Computed values

The reaction Si-C + HF → Si-F + H-C of one molecule with one Si-C bond in hydrogenated amorphous silicon carbonitride (SiCN:H) with 21% H (modelled as Si46N32C26H28) (at one 1.91 Å bond picked as typical, with the attacked Si bonded to 2 N and 2 C, and the leaving C to 1 H and 3 Si at angles of 97°, 112° and 127° to the bond, before the molecule comes) was studied in r²SCAN+rVV10 (remark: the glass is a bond-switching model), where its net charge on the attacked Si by Bader partitioning equals 2.90 e and its q_Bader(leaving C) equals -2.11 e.
Within r²SCAN-D4//ωB97X-D3(BJ), the gas-phase dissociation ZrCl3(OiPr) → ZrCl3 + OiPr (remark: not checked against measurements) is found to have a D_0 of 4.95 eV.
Within r²SCAN+rVV10, t-phase (P42/nmc) HfO₂ with Y and Gd dopants on 3.12% and 3.12% of the cation sites and compensating vacancies on 1.56% of the O sublattice (cell and ions relaxed to zero stress, single Hf₃₀YGdO₆₃ SQS cell) (remark: this method missed its lab check) is found to have a ΔE relative to the polar Pca2_1 phase of 41.5 meV per formula unit.
Within ωB97M-V//ωB97X-D3(BJ), the reaction WHCl₃⁺(g) → WCl₃⁺(g) + H(g) (remark: not checked against measurements; a ground state's spin is unsure) is found to have a dissociation energy (T = 0 K) of 2.81 eV.
W (wolfram) (space group Im3̄m) (pure shear stress on the (112) plane in the [111̄] direction) was studied in DFT (r2SCAN) (remark: past the first instability in r2SCAN), where its shear stress based on instantaneous area at a shear strain γ of 31.5% equals 27.2 GPa, its shear stress based on instantaneous area at a shear strain γ of 35% equals 28.2 GPa, its shear stress based on instantaneous area at a shear strain γ of 38.5% equals 28.3 GPa and its shear stress based on instantaneous area at a shear strain γ of 42% equals 27.6 GPa.
Within r²SCAN+rVV10, the reaction OH(surface) + HF(g) → F(surface) + H2O(g) on hydroxylated monoclinic HfO2(001), with 7.6 bridging OH per nm², after replacing 1.9 OH per nm² by F (1.05 nm² cell) (remark: not checked against measurements) is found to have a mean energy of reaction for building up this coverage from zero of -0.46 eV and an average ΔE of reaction over the coverage range from 0.9 per nm² to the present coverage of -0.46 eV.
Within r²SCAN+rVV10, polar orthorhombic (Pca21) ZrO2 with Y on 12.5% of the cation sites and compensating vacancies on 3.12% of the O sites, with the dopants clustered on neighbouring sites (stress-free, Zr28Y4O62 cell, lowest unconstrained path found for polarization reversal in 32 formula units) (remark: not checked against measurements; the polar phase is strongly distorted) is found to have a ferroelectric switching barrier of 47.2 meV per formula unit.
Hf(OEt)4 adsorbed on α-cristobalite SiO2(101) with 4.9 single silanols per nm² (coverage 0.61 per nm², reacted: HfC8H21O4 (with H from the surface, on O)) was studied in HSE06-D3//r²SCAN+rVV10 (remark: the same calculation in r2SCAN+rVV10 missed its lab check; counts from the monomer, though the vapour can be largely dimers; other products may be lower), where its reactive chemisorption energy, gas-phase reference (negative = exothermic) equals -2.16 eV.